Crystal	Space group	System	Method	Remark	Result
P4mm KNbO3(001) slab between two SrO-terminated SrNbO3(001) electrodes held at the same potential	-	17 cation planes thick, ending in NbO2, cubic perovskite SrNbO3 strained to fit the film, abrupt single-domain model, at the interface that the polarization points away from	r2SCAN+rVV10	not checked against measurements	2D density of Nb(film)···Sr(electrode) close contacts 25.4 per nm²; shortest Nb(film)–Sr(electrode) distance 3.45 Å; mean interfacial bond length between film Nb and electrode Sr 3.45 Å; 2D density of K(film)···Sr(electrode) close contacts 6.3 per nm²; shortest K(film)–Sr(electrode) distance 4.06 Å; mean interfacial bond length between film K and electrode Sr 4.06 Å
L1_2 Al3Sc(111) homojunction at an interfacial S coverage of 8.1 atoms nm⁻²	-	sequence from the lowest layer up, close-packed rows parallel, top and bottom leads aligned	RPBE	the same calculation in r2SCAN missed its lab check; an idealized interface; a small or negative work is unsure	separation energy per unit area at the weakest plane 0.09 J/m2
elementary step CCHO* + O* → CCO* + OH* on Ru(10-15)	-	-	optB88-vdW//rev-vdW-DF2	the same calculation in rev-vdW-DF2 missed its lab check	E_a relative to separately adsorbed reactants 2.21 eV
gas-phase dissociative ionization e⁻ + nOctSH → CH3CH2CH2CH2CH2CH2CH2CH2⁺ (rearranged) + SH + 2 e⁻	-	parent molecule: 1-octanethiol	r2SCAN-D4//ωB97X-D3(BJ)	not checked against measurements	0 K thermochemical threshold energy 9.75 eV
gas-phase dissociative ionization e⁻ + TaCl5(NHMe2) → TaCl5 + HNMe2⁺ + 2 e⁻	-	-	B2GP-PLYP-D3(BJ)//ωB97X-D3(BJ)	not checked against measurements	0 K thermochemical threshold energy 9.61 eV
unbroken, regular In-O bond in the vicinity of the a-SiO2-on-a-InGaZnO4 interface (model no. 2)	-	0.2 Å into the amorphous SiO2 from interface 2, total charge 0, reaction: In-O + H2O → In-OH + H-O	HISS + transition-state theory with a kT/h prefactor	one path at one site in one model; the bonds that change differ from those named; the reactants have a lower arrangement; not checked against measurements	order of magnitude, log10(k/s⁻¹), of the forward rate with zero-point vibrational energy correction at 125 °C 3.5; order of magnitude, log10(k/s⁻¹), of the forward rate with zero-point vibrational energy correction at 400 °C 7.6
silicon dangling bond with three silicon back bonds near the interface of HfO2 on SiO2/Si(001)	-	0.6 Å into the Si from interface 4, the lower (001) face of Si against SiO2, total charge 0, reaction: Si• + NH3 → Si-NH2 + H	r2SCAN+rVV10	one path at one site in one model; the released atom ends up bonded, not free; the bonds that change differ from those named; not checked against measurements	forward reaction barrier 1.33 eV
zinc monoxide	-	substitutional chromium impurity at the zinc site (Cr_Zn)	DFT-HSE06	a further charge may be stable; this method missed its lab check	maximum stable charge state 2 e; minimum stable charge q_min 0.00 e
FeSi-type ruthenium monosilicide	P2_13	hydrogen at an interstitial site (H_i)	r2SCAN with HSE06 band edges + a hydrogenic model with r2SCAN's band mass	an unsure finite-size correction; spin-orbit coupling matters here, and is left out; a level near a band edge may be too shallow; this method missed its lab check	(0/+) level relative to the valence band maximum 0.73 eV; (0/+) level's depth below the conduction band minimum 0.01 eV
RuAl	Pm-3m	step along [011] on the Al-ended (100) surface, unreconstructed, one layer high, from the vicinal (3 -1 1) surface with terraces 6.3 Å wide, lowest-energy edge termination in PBEsol at midway chemical potentials, whose least coordinated atom is Al with 6 neighbours, stoichiometric, for the Al atom with 9 neighbours within 3.09 Å	DFT-PBEsol	-	z − z_bulk (z along the outward normal of the vicinal surface) -0.15 Å; mean signed deviation of bond lengths from their bulk values -1.4 %
polar orthorhombic HfO2 (space group 29) with cation-site Sr at 3.12% and compensating O vacancies on 1.56% of the O sublattice	-	uniform switching with polar-spacer interchange, (001) film, ε_biax = -1%, one quasirandom Hf31SrO63 cell	DFT-PBEsol	the same calculation in r2SCAN+rVV10 missed its lab check; real films switch at far lower fields	homogeneous-switching coercive field from the path's steepest slope, forward 14.8 MV/cm; ideal coercive field from the steepest point of the switching energy profile, backward 13.6 MV/cm
Ni5Al3	Cmmm	off-center N_Al, Al 2b site, a < b	DFT-PBEsol	not checked against measurements	formation energy relative to the most stable N site in the extreme Ni-rich limit, where a native defect has zero formation energy 0.35 eV; formation energy relative to the most stable N site in the extreme Al-rich limit, where a native defect has zero formation energy 0.92 eV; formation energy relative to the most stable N site, at the midpoint of the chemical potential range 0.64 eV
Cu_5 on clean Ge(100)-p(2×2) with buckled dimers	-	most stable configuration found, no reaction with the surface	r2SCAN+rVV10	this method missed its lab check; may include a change of the surface itself; an atom lies within the surface	excess energy per atom relative to the bulk metal 0.74 eV; E_bind per atom, free-atom reference (positive = stable) 3.40 eV; energy to split into supported clusters of 3 and 2 atoms 0.14 eV
trigonally bonded (sp²) a-BN	-	one NH3 molecule	r2SCAN+rVV10	not checked against measurements; the glass is a bond-switching model; for the intact gas, which may also react with the glass; in some cells counted from a lower form of the glass	solution energy E_sol at the lowest-energy site (gas-phase reference, negative = bound, median over 5 simulation cells) -1.56 eV; E_sol + ΔZPE (lowest-energy site, free-gas reference, negative if bound, median of 5 cells) -1.38 eV
clean amorphous InGaZnO4 surface	-	N atom (bonded to 2 C and Ti, and to Ga of the surface) of intact adsorbed Ti(NMe2)4, at a coverage of 0.86/nm²	PBEsol ΔSCF on r2SCAN+rVV10 geometries	its lab check passed, but had no case like this; one small patch, and a learned potential made the glass; at best metastable, as a reacted form is lower	N 1s core-level binding energy (CLBE, from the surface's pre-adsorption vacuum level, aligned to one measured peak) 404.14 eV
substitutional Ni on Si sites at the (011) twin boundary of MnP-type NiSi	-	ground-state site, a single antisite atom per 0.66 nm²	DFT-r2SCAN	-	nearest-neighbour Ni-Si distance of the antisite atom 2.35 Å; shortest Ni-Ni bond length at the antisite atom 2.35 Å; Bader charge of the antisite Ni atom -0.13 e; local magnetic moment (Hirshfeld) on the Ni antisite atom 0.00 Bohr magnetons; atomic volume of the Ni antisite from Voronoi tessellation 12.6 Å3
a free-standing (001) film of 6 cation layers cut from polar orthorhombic (Pca21) Hf0.5Zr0.5O2	-	polar axis c, Hf and Zr in alternate planes, at -1.5% biaxial strain, with 1 × (OH⁻ added on the positive face and H⁺ added on the negative face) per 26 Å² cell	r2SCAN+rVV10	not checked against measurements	percent change in the distance between cation planes 1 and 2 with respect to the bulk (counting from the positively polarized surface) -3.5 %; percent change in the distance between cation planes 2 and 3 with respect to the bulk (counting from the positively polarized surface) -0.4 %; percent change in the distance between cation planes 3 and 4 with respect to the bulk (counting from the positively polarized surface) -0.4 %; percent change in the distance between cation planes 4 and 5 with respect to the bulk (counting from the positively polarized surface) 0.3 %; percent change in the distance between cation planes 5 and 6 with respect to the bulk (counting from the positively polarized surface) -0.8 %
an O vacancy near the interface of amorphous HfO2 on amorphous Al2O3	-	1.0 Å into the amorphous Al2O3 from interface 2, at a site bonded to 2 Al + 1 Hf	TASK	one site in one model; shallow levels aren't counted; a lower structure may be missing	lowest-formation-energy charge state with the Fermi level at the valence band edge of amorphous HfO2 2 e; q at E_F = E_CBM of amorphous HfO2 0.00 e
SiHMe3 adsorbed on fluorinated β-Ga2O3(010), with 2.9 terminal F and 8.7 bridging F per nm²	-	coverage 0.73 per nm², intact	ωB97M-V//r2SCAN+rVV10	not checked against measurements; the surface is metastable, as it has a lower form; at best metastable, as a reacted form is lower in r2SCAN+rVV10	adsorbate binding energy E_b (more negative = stronger binding) -1.11 eV
amorphous In-Ga-Zn oxide (In:Ga:Zn = 1:3:2)	-	Ga atom (bonded to 4 O; 3.02 Å from the defect) at an O vacancy (charge +2; the missing O was bonded to 1 In, 1 Ga and 2 Zn; nearest metals In at 2.4 Å, Zn at 2.5 Å, Zn at 2.8 Å, Ga at 3.0 Å and Ga at 3.3 Å)	HSE06 on r2SCAN geometries	such values missed their lab check; a learned potential made the glass	⁷¹Ga quadrupolar coupling constant C_Q 23.1 MHz
4H-SiC	P63mc	Al on Si's site, 4H polytype, hexagonal (h) Si site, charge -1, no free-carrier scattering, 1e20 defects/cm³, averaged over directions	PBEsol (partly with r2SCAN force constants) + T-matrix and Boltzmann transport	the same calculation in r2SCAN missed its lab check on dopants that give free carriers; the defect's scattering is probably a little low	lattice thermal conductivity at room temperature with a boundary scattering length of 20 nm 30.0 W m⁻¹ K⁻¹; lattice thermal conductivity at room temperature with a boundary scattering length of 100 nm 82.1 W m⁻¹ K⁻¹; lattice thermal conductivity at room temperature with a boundary scattering length of 1000 nm 200 W m⁻¹ K⁻¹
clean AlAs(110)	-	band of the rock of CH3 bonded to C (the highest in wavenumber of 3 such; one mode per cell) at the reacting site after the step AsH2C(CH3)3(g) → AsHC(CH3)3* + H* (at two bonded surface atoms (bare Al and bare As)), 1.4 nm² surface cell	r2SCAN+rVV10	the product may have lower forms	ω_harm 1174 cm^-1; harmonic freq. (deuterated, H → D) 1026 cm^-1
amorphous TiO2 with 4.1 OH/nm²	-	H2O adsorbed on a full inhibitor layer of ethanol (bound by EtOH + OH* → C2H5O* + H2O; 4.1 per nm²), 1.46 nm² periodic slab, gas held at 10 Pa	transition-state theory on ωB97M-V//r2SCAN+rVV10	r2SCAN+rVV10 missed its lab check on layers' densities and losses; one patch of a glass that a learned potential made	log10 of the equilibrium fractional coverage of the molecular (non-dissociated) precursor state at 250 °C, ignoring its reactions -4.8
m-hafnium(IV) oxide	-	vacancy–tin defect pair (Va_O–Sn_Hf), O sublattice position coordinated by 3 Hf atoms, mean separation 2.08 Å, total spin magnetization 0 μB (charge state 0), 1 μB (charge state -1)	HISS	-	configuration coordinate displacement ΔQ for the 0/-1 transition 3.62 amu^½ Å; maximum ionic displacement between the 0 and -1 charge states 0.38 Å